Calculated properties

pyrite-type tin(IV) oxide in Pa-3, #205, chromium at the tin position (Cr_Sn), 1 in 8 | optB88-vdW | net magnetic moment of the simulation cell (spin only) 2 μ_B | highest spin magnetic moment among all atomic sites 2.012 μ_B
PtNiSi2 (1 0 0) surface in Pmn2_1, #31, 5.2 Å film | DFT-LDA | average nearest-neighbor distance ⟨d_NN⟩ 2.275 Å | separation of the film's two opposite outermost atomic planes 3.397 Å | minimum nearest-neighbour distance 2.213 Å